{"formula": "In2Al3As4Sb", "sg": "Imm2", "xc": "PET-OMat-S (machine-learned potential)", "V/N [Å³ per atom]": 27.0}
{"formula": "intermetallic CaCu", "sg": "Pm-3m, cubic", "xc": "HSE", "V/N [Å³ per atom]": 23.5}
{"formula": "LiAg2SbSe4", "sg": "I-4", "xc": "PET-MAD-S 1.6 (machine-learned potential)", "V/N [Å³ per atom]": 26.6}
{"formula": "PbHg4S3Se2", "sg": "C2/m, monoclinic", "xc": "PET-OMAD-S (machine-learned potential)", "V/N [Å³ per atom]": 22.2}